DFT results

1. clean (110) facet of W, reaction MoCl5 → MoCl4* + Cl* at a full inhibitor layer of 1-hexene (bound by BuCHCH2 → C6H11* + ½ H2; 3.4 per nm²), lateral cell area 1.48 nm², under 10 Pa of gas: transition-state theory on rev-vdW-DF2//r2SCAN+rVV10 (remark: not checked against measurements; from a constrained structure, not a true saddle; other bonds change too; the inhibitors move aside, over an unknown barrier; the rate leaves out the wait in a deeper state, so may be far too fast; the top may be a constrained point on the way into the layer; with estimated vibrations) log10 of the reverse rate constant in s⁻¹ (400 °C) -5.2